{"formula": "Ni8ScP2", "sg": "C2/m", "xc": "DFT (r2SCAN)", "states at the Fermi level per eV per atom of its element (Sc 3d)": 0.43, "states at the Fermi level per eV per atom of its element (Ni 3d)": 0.69, "states at the Fermi level per eV per atom of its element (P 3p)": 0.28}
{"formula": "BiEu2S4", "sg": "Pnma", "xc": "DFT (r2SCAN)", "states at Fermi level with spin-orbit coupling [per eV per atom]": 1.14}
{"formula": "MnDyGe", "sg": "Pnma", "xc": "DFT (r2SCAN)", "permittivity at 633 nm (ε1)": 4.9, "permittivity at 633 nm (ε2)": 14}
{"formula": "InSc2Se4", "sg": "Cmcm", "xc": "DFT (r2SCAN)", "unscreened plasma energy of free electrons [eV]": 1.56, "least unscreened plasma energy over polarisations [eV]": 0.73, "lowest plasmon [eV]": 0.61, "interband onset [eV]": 1.07, "width of clear window above plasmon [eV]": 0.46, "sunlight absorbed by an opaque piece [%]": 66}
{"formula": "CaRh3B2", "sg": "P6/mmm", "xc": "DFT (r2SCAN)", "wavelength (dip in reflectance) [nm]": 390, "reflectance (dip in reflectance) [%]": 37}
{"formula": "Zr2AgC", "sg": "R-3m", "xc": "DFT (r2SCAN)", "magnetisation [T]": 0.11, "spin polarisation at Fermi level [%]": -57}
{"formula": "Re3Gd2B6", "sg": "C2/c", "xc": "DFT (r2SCAN)", "electrons per atom (filled shells, Gd 5d)": 2.1, "band centre from the Fermi level (filled shells, Gd 5d) [eV]": -3.28, "electrons per atom (filled shells, Gd 4f)": 7.1, "band centre from the Fermi level (filled shells, Gd 4f) [eV]": -4.71, "electrons per atom (filled shells, Re 5d)": 5.8, "band centre from the Fermi level (filled shells, Re 5d) [eV]": -3.41}
{"formula": "Y5Sn2Sb2", "sg": "Cmce", "xc": "r2SCAN+rVV10", "elastic constant (C11) [GPa]": 138, "elastic constant (C12) [GPa]": 40.7, "elastic constant (C13) [GPa]": 39.5, "elastic constant (C22) [GPa]": 124, "elastic constant (C23) [GPa]": 25.0, "elastic constant (C33) [GPa]": 125}
{"formula": "HfEr2S5", "sg": "Pnma", "xc": "DFT (r2SCAN)", "mean electron effective mass [m_e]": 0.74}
{"formula": "Au2Sc6ON", "sg": "Fm-3m", "xc": "DFT (r2SCAN)", "field gradient Vzz (Sc) [×10²¹ V/m²]": -3.25, "field gradient's asymmetry (Sc)": 0.00, "quadrupole coupling size (Sc) [MHz]": 17.3, "highest NQR line (Sc) [MHz]": 3.70, "field gradient Vzz (Au) [×10²¹ V/m²]": 0.00, "field gradient Vzz (O) [×10²¹ V/m²]": 0.00}
{"formula": "Ga2Au2Sr", "sg": "I4/mmm", "xc": "DFT (r2SCAN)", "states at Fermi level with spin-orbit coupling [per eV per atom]": 0.46}
{"formula": "ZrLa3K3Se8", "sg": "R-3m", "xc": "r2SCAN+rVV10", "quadrupole coupling size (La) [MHz]": 30.8, "highest NQR line (La) [MHz]": 6.60, "field gradient Vzz (Zr) [×10²¹ V/m²]": 0.36, "field gradient's asymmetry (Zr)": 0.00, "quadrupole coupling size (Zr) [MHz]": 1.51, "highest NQR line (Zr) [MHz]": 0.454}